First-principles data

At the r²SCAN level, the La1 Rh1 Sn1(0001) surface (P-62m, No. 189) (La3Rh termination above Rh2Sn3) shows a workfunction of 2.73 eV.

According to r²SCAN, the B2 Fe1 Mn2(100) surface (P4/mbm, No. 127) (Fe termination above B) has a workfunction of 4.01 eV.

At the r²SCAN level, the As3 Cu1 Ge2(110) surface (Cc, No. 9) (Cu termination above As) shows a workfunction of 4.89 eV.

According to r²SCAN, the Al2 Fe8 Si1(112) surface (C2/m, No. 12) (Al2 Fe8 Si1 termination above Al2 Fe8 Si1) has a workfunction of 4.69 eV.